DFT results

## amorphous SiO2 (4.1 OH per nm²) with Ru(tmm)(CO)3 chemisorbed as O-Ru(CO)3(tmm·H)* via H transfer from O-H* to the tmm ligand, H2 adsorbed, cell footprint 1.45 nm²
rev-vdW-DF2//r²SCAN+rVV10 results
remark: not checked against measurements; one patch of a glass that a learned potential made; the slab has a lower form
molecular adsorption energy (negative if bound): -0.09 eV

## bare W(110), tetrakis(dimethylamido)hafnium adsorbed on a full inhibitor layer of N,N-dimethylaniline (bound by PhNMe2 → C8H10N* + ½ H2; 2.0 per nm²), 1.48 nm² cell
rev-vdW-DF2//r²SCAN+rVV10 results
remark: not checked against measurements
molecular adsorption energy (negative if bound): -0.76 eV